At the r2SCAN+rVV10 level, one F atom on free-standing monolayer h-BN with a single B vacancy (at the transition state for passing through) shows a highest harmonic vibrational frequency of the guest (sheet fixed) of 716 cm⁻¹ and a harmonic vib. freq. of the guest (2nd highest, frozen host) of 409 cm⁻¹.
At the PBEsol on HSE06 geometries level, a fluorine–germanium defect pair (F_O–Ge_Si) in low quartz (SiO2) (charge 0, spin 1/2, about C1 symmetry, nucleus: Si with 4 O at 1.61 to 1.62 Å, 2.98 Å from the atom with the most spin) shows an integrated spin magnetization in the atom's Voronoi volume of 0.003 electrons.
At the r2SCAN + T-matrix and Boltzmann transport level, a substitutional hafnium impurity at the aluminum site (Hf_Al) in alpha-Al2O3 in R-3c (charge +1, no free-carrier scattering, 1e20 defects/cm³, averaged over directions) (remark: this method missed its lab check on dopants that give free carriers; the defect's scattering is probably a little low; may not be converged in the phonon mesh) shows a phonon heat conductivity at a temperature of 200 K of 40.3 W/(m·K), a phonon heat conductivity at a temperature of 400 K of 20.2 W/(m·K) and a phonon heat conductivity at a temperature of 600 K of 14.1 W/(m·K).
According to LC-ωPBE-D3(BJ)/SMD//B3LYP-D4, the aqueous cleavage of the Ge-Ge bond of GeH(GeH3)F-GeH3 (a cluster model of germanium) by F⁻ (3 further explicit waters, etchant at 1 mol/L, associative path) (remark: this method missed its lab check; ωB97M-V's barriers for Ge and SiGe are far above those from measured etch rates) has a free energy of activation ΔG_act (25 °C, max. rise from reactants or any prior minimum) of 144.9 kJ mol⁻¹ and a log10 k (Eyring, per bond, k in s⁻¹, 25 °C, 1 M etchant) of -12.6.
At the LAK on r2SCAN geometries level, a Zn atom (bonded to 4 O; 3.43 Å from the defect) at interstitial H (charge -1; as a hydroxyl; nearest metals Ga at 2.3 Å, Ga at 2.5 Å, Zn at 2.8 Å, In at 2.9 Å and In at 3.0 Å) in amorphous InGaZnO4 (remark: such values missed their lab check; a learned potential made the glass; it may ionize in a larger cell; metals trap two of the electrons, and in HSE06 such forms are almost never as stable as charge +1; includes a lasting rearrangement of the glass) shows a ⁶⁷Zn NMR quadrupolar coupling parameter C_Q of 24.0 MHz.
According to CCSD(T)//ωB97X-D3(BJ), ion-pair production in the gas phase (e + TiH2Cl → TiHCl⁺ + H⁻ + e) (remark: not checked against measurements) has a reaction threshold energy from thermochemistry at 0 K of 9.68 eV.
At the ωB97M-V/C-PCM//B3LYP-D4 level, Si-C bond oxidation by H2O2(aq) (low-k organosilicate, cluster model SiF3-CH3) (3 further explicit waters, etchant at 1 mol/L, multistep oxidation) (remark: this method missed its lab check; probably too high, as this functional overestimates saddles with a long O-O bond) shows a free energy of activation ΔG_act (25 °C, max. rise from reactants or any prior minimum) of 142.0 kJ mol⁻¹ and a log10 k (Eyring, per bond, k in s⁻¹, 25 °C, 1 M etchant) of -12.1.
At the HSE06 (relaxed in HSE06) level, one added water molecule (whole or as two hydroxyls) in amorphous In-Ga-Zn oxide (In:Ga:Zn = 4:1:1) (at a site beside a void where it rests at charge 0 as two hydroxyls, with O bonded to Ga at 1.86 Å, In at 2.19 Å, and O bonded to Zn at 2.10 Å, In at 2.25 Å, In at 2.27 Å) (remark: a learned potential made the glass; not checked against measurements, and a related check on crystals missed; one site in one model) shows an E(2 OH) − E(intact molecule) of -0.56 eV.
At the rev-vdW-DF2 level, BN* on Si-terminated NiSi2(111) (remark: this method missed its lab check) shows a formation energy referenced to gas-phase BH3, NH3 and H2 of -0.09 eV.
At the B2GP-PLYP-D3(BJ)//ωB97X-D3(BJ) level, the gas-phase dissociative ionization e⁻ + MoOCl(OtBu) → MoCl(OtBu)⁺ + O + 2 e⁻ (remark: not checked against measurements) shows a reaction threshold energy from thermochemistry at 0 K of 13.93 eV.
At the LDA level, zinc blende Al0.75Sc0.25N with La on 8.33% of the cation sites (stress-free, one quasi-random Al32Sc12La4N48 cell) (remark: not checked against measurements) shows a lattice parameter a of 4.546 Å.
According to transition-state theory on rev-vdW-DF2//r2SCAN+rVV10, tetrakis(dimethylamido)molybdenum adsorbed on bare TiN(100) (1.16 nm² cell) (remark: not checked against measurements; crowded by its periodic images) has an Arrhenius E_des for intact molecular desorption at 250 °C of 2.40 eV, a 150 °C rate constant for desorption as the intact molecule, as log10(k/s⁻¹) of -6.3, a 250 °C rate constant for desorption as the intact molecule, as log10(k/s⁻¹) of -0.8, a 350 °C rate constant for desorption as the intact molecule, as log10(k/s⁻¹) of 2.9 and a 450 °C rate constant for desorption as the intact molecule, as log10(k/s⁻¹) of 5.6.
According to RPBE//rev-vdW-DF2, the elementary step Al(CH2CHCH2)(C2H5)2* → Al(C2H5)2* + CH2CHCH2* on NiAl(110) with mixed Al/Ni termination (remark: the reactant is unbound in this method, so this means little) has an activation barrier relative to the adsorbed reactant of 0.00 eV.
At the RPBE level, tantalum-vacancy-assisted migration of tantalum-site nickel in bcc Ta (path: the lowest for long-range travel) (remark: the same calculation in PBEsol missed its lab check) shows a lowest principal component of the activation elastic dipole tensor, transition state minus the orientation average of the ground state (positive if the crystal expands) of 2.1 eV, an intermediate principal component of the activation elastic dipole, saddle point minus orientation-averaged ground state (positive if it expands the crystal) of 2.1 eV and a largest eigenvalue of ΔP_ij = P_ij(saddle) − ⟨P_ij(ground state)⟩ averaged over orientations (positive for lattice expansion) of 4.8 eV.
According to LAK on r2SCAN geometries, an O atom (bonded to 4 In; 3.93 Å from the defect) at interstitial H (charge -1; as a hydroxyl; nearest metals In at 2.6 Å, In at 2.7 Å, In at 2.7 Å, In at 3.2 Å and In at 3.2 Å) in amorphous In2O3 (remark: such values missed their lab check; a learned potential made the glass; it may ionize in a larger cell; metals trap two of the electrons, and in HSE06 such forms are almost never as stable as charge +1; includes a lasting rearrangement of the glass) has a ¹⁷O NMR quadrupolar coupling parameter C_Q of 2.07 MHz.
At the r2SCAN-D4//ωB97X-D3(BJ) level, the gas-phase electron-impact dissociative ionization Y(SH) + e⁻ → SH⁺ + Y + 2e⁻ (remark: not checked against measurements; an atom's spin-orbit lowering may be too small) shows a reaction threshold energy from thermochemistry at 0 K of 13.99 eV.
According to ωB97X-D3(BJ), gaseous Hf(SiMe3)(OMe)3⁻ (doublet, anion of: trimethoxo(trimethylsilyl)hafnium) (remark: the ion is at best metastable) has a zero-point energy E_ZP of 6.342 eV.
At the dielectric-dependent range-separated hybrid r2SCAN level, free-standing puckered SnSe ML with Se at one Sn site (remark: the same atoms are lower as another defect; one charge is never the lowest in HSE06 (negative U); such values missed their lab check) shows an ε(+/0) − E_v of 0.16 eV, an E_c − ε(+/0) of 2.03 eV and a (+1/0) transition level referenced to vacuum of -4.92 eV.
According to r2SCAN + T-matrix and Boltzmann transport, a substitutional boron impurity at the antimony site (B_Sb) in zinc-blende AlSb (charge -2, no free-carrier scattering, 1e20 defects/cm³) (remark: this method missed its lab check on dopants that give free carriers; the defect's scattering is probably a little low) has an average phonon-defect scattering rate at 0.5 THz of 0.068 ns⁻¹, an average phonon-defect scattering rate at 1 THz of 1.3 ns⁻¹, an average phonon-defect scattering rate at 1.5 THz of 9.5 ns⁻¹, an average phonon-defect scattering rate at 2 THz of 44 ns⁻¹ and an average phonon-defect scattering rate at 3 THz of 120 ns⁻¹.
At the r2SCAN level, antipolar orthorhombic (Pbca) HfO2 with Be on 3.12% of the cation sites and compensating vacancies on 1.56% of the O sites (stress-free, one quasi-random Hf31BeO63 cell) (remark: not checked against measurements) shows an energy relative to the polar o-phase (Pca2_1) of -7.9 meV per formula unit.
According to r2SCAN+rVV10, polar orthorhombic (Pca21) ZrO2 with La on 6.25% of the cation sites and Ta on 6.25% of the cation sites ((001) film at +2% biaxial strain, one quasi-random Zr28La2Ta2O64 cell) has an average AIM (Bader) charge of La of 2.16 e, an average AIM (Bader) charge of Zr of 2.69 e, an average AIM (Bader) charge of Ta of 3.02 e and an average AIM (Bader) charge of O of -1.34 e.
According to ωB97M(2)//PBE0-D3(BJ), the gas-phase reaction WF4Cl2 → WF3Cl2 + F has a ΔH_diss(298 K) of the bond of 422.8 kJ mol⁻¹.
According to rev-vdW-DF2, CHNH2* on Si-terminated Mo3Si(110) has a net QTAIM charge on the adsorbate of -0.95 e, a Δφ on adsorption at 1.35 nm² per adsorbate of -0.47 eV and a highest unscaled harmonic adsorbate frequency ω_max of 3359 cm⁻¹.
According to r2SCAN, an In atom (bonded to 6 O; 3.08 Å from the defect) at an O vacancy holding two H (charge 0; as two H on metals; the missing O was bonded to 1 In and 3 Zn; nearest metals Zn at 1.8 Å, In at 2.1 Å, Zn at 2.1 Å, Zn at 2.6 Å and Zn at 3.5 Å) in amorphous In-Ga-Zn oxide (In:Ga:Zn = 1:1:2) (remark: such values missed their lab check, which had only other elements; a learned potential made the glass) has a ¹¹⁵In quadrupole coupling C_Q (eQV_zz/h) of -106 MHz and a quadrupole asymmetry parameter η of 0.57.